Computed values

With PBE0-D3(BJ), we obtain for the gas-phase reaction WOBr4 → WBr4 + O a W-L bond length in the reactant (L = leaving ligand, bound through O) of 1.661 Å, a total bond order to the leaving ligand (Wiberg-Mayer analysis) of 1.99, a k$_{rel}$ (relaxed force constant) of the bond undergoing dissociation of 1012 N/m, a Bader fragment charge of the leaving ligand before dissociation of -0.74 e and an electronic dissociation energy with fragments kept at their geometries in the reactant of 734 kJ/mol.